Crystal  Symmetry  Method  Density of states at the Fermi level [per eV per atom]
Sr₃YSe₄  Cmmm, #65  r2SCAN+rVV10  0.26
Ca₂Pd₃AuSn₄  P4̄m2, #115  r²SCAN  0.40